Task: estimate the optB86b-vdW on r²SCAN geometries result for V_Al migration in copper dialuminide (#140) (diffusion of a constituent element) (remark: not checked against measurements; activation energies built on it missed their lab check).
Answer: migration barrier (within the (110) plane) 0.51 eV and upper bound on the migration barrier (in all three dimensions) 0.91 eV

Task: estimate the optB86b-vdW on r²SCAN geometries result for vacancy-mediated migration of Li in tungsten (#229) (substitutional on the W site, paired with V_W) (remark: not checked against measurements).
Answer: migration barrier (in all three dimensions) 1.71 eV, top of the highest hop in which the guest moves (above the lowest guest-vacancy pair) 0.51 eV and solute-vacancy binding energy (positive if they attract) -0.05 eV

Q: What does DFT (r2SCAN) give for vacancy-assisted diffusion of substitutional Zn on Ti sites in C54 titanium disilicide (#70) (path: the lowest for long-range travel along one line) (remark: not checked against measurements)?
A: The migration barrier is 3.77 eV, the migration volume (positive if pressure raises the barrier) is 11.2 Å³, the slope of the migration barrier with tensile biaxial strain in the (001) plane is -144 meV/% and the slope of the migration barrier with tensile strain under uniaxial stress along [100] is -22 meV/%.

Q: What does hybrid DFT (HSE06) give for interstitial Hf (Hf_i) diffusion in diamond (carbon) (path: the lowest for long-range travel, charge 0)?
A: The migration barrier is 3.43 eV.

Task: estimate the DFT (PBEsol) result for Li migration by the interstitial mechanism in zinc-blende AlAs (F-43m) (path: the lowest for long-range travel, charge +1) (remark: not checked against measurements).
Answer: migration barrier 0.63 eV, migration volume (positive if pressure raises the barrier) 2.2 Å³, slope of the migration barrier with tensile biaxial strain in the (001) plane -10 meV/%, slope of the migration barrier with tensile strain under uniaxial stress along [110] (minimum over orientations) -13 meV/% and slope of the migration barrier with tensile strain under uniaxial stress along [110] (maximum over orientations) 4 meV/%

Task: estimate the DFT (PBEsol) result for the Al adatom on Al/Li-terminated L12 Al3Li(110) (top atoms shifted to the lowest form found in the cut's own cell) (remark: the same calculation in r2SCAN missed its lab check on pure metals' adatoms; its lowest form is Al on Li's site plus Li adatom; this form of the face wouldn't be stable in equilibrium).
Answer: migration barrier (along [001]) 0.24 eV, activation energy of diffusion, formation plus migration (along [001], stoichiometric crystal at 300 °C) 0.63 eV, migration barrier counted from the lowest metastable state on its path (along [001]) 0.07 eV, saddle-point energy relative to the unreconstructed defect (along [001]) 0.04 eV, migration barrier (across [001]) 0.50 eV and activation energy of diffusion, formation plus migration (across [001], stoichiometric crystal at 300 °C) 0.89 eV

Task: estimate the DFT (r2SCAN) result for the Si vacancy at the Y-terminated YSi(010) surface (CrB structure) (unreconstructed surface, lowest-energy termination) (remark: this method missed its lab check on pure metals' adatoms; uses lower magnetic states in which it wasn't relaxed; this ideal face wouldn't be stable in equilibrium).
Answer: migration barrier (along [001]) 2.65 eV, activation energy of diffusion, formation plus migration (along [001], stoichiometric crystal at 300 °C) 4.30 eV, migration barrier (across [001]) 3.11 eV and activation energy of diffusion, formation plus migration (across [001], stoichiometric crystal at 300 °C) 4.76 eV

Q: What does optB86b-vdW on r²SCAN geometries give for Na migration by the interstitial mechanism in HfN (Fm-3m) (remark: not checked against measurements)?
A: The migration barrier (in all three dimensions) is 1.26 eV and the solution energy at the highest saddle (against bulk Na) is 10.91 eV.

Task: estimate the PBEsol on r²SCAN geometries result for interstitial Mo (Mo_i) diffusion in tantalum nitride (#187) (remark: not checked against measurements; a lower, disordered structure isn't counted; a lower path may be missing).
Answer: migration barrier (within the (001) plane) 2.05 eV and solution energy at the highest saddle (against bulk Mo) 15.44 eV

Task: estimate the hybrid DFT (HSE06) result for Si migration by the vacancy mechanism in monoclinic HfO2 (P21/c) (path: the lowest for long-range travel along one line, on Hf's site, paired with a vacancy of Hf, charge -4) (remark: not checked against measurements).
Answer: migration barrier 5.03 eV

Q: What does optB86b-vdW on r²SCAN geometries give for vacancy-mediated migration of Al in zirconium nitride (#225) (substitutional on the N site, paired with V_N) (remark: not checked against measurements; activation energies built on it missed their lab check)?
A: The migration barrier (in all three dimensions) is 2.56 eV and the top of the highest hop in which the guest moves (above the lowest guest-vacancy pair) is 2.56 eV.

Task: estimate the DFT (PBEsol) result for interstitial Hf in HfSi2 (Cmcm) (remark: the same calculation in r2SCAN missed its lab check on diffusion in compounds; its lowest form is Hf on Si's site plus Si interstitial; a lower path may exist).
Answer: migration barrier (along a) 1.12 eV, activation energy of diffusion, formation plus migration (along a, stoichiometric crystal at 300 °C) 7.32 eV, migration barrier counted from the lowest metastable state on its path (along a) 0.59 eV, saddle-point energy relative to the unreconstructed defect (along a) 1.08 eV, migration barrier (along b) 4.17 eV and activation energy of diffusion, formation plus migration (along b, stoichiometric crystal at 300 °C) 10.37 eV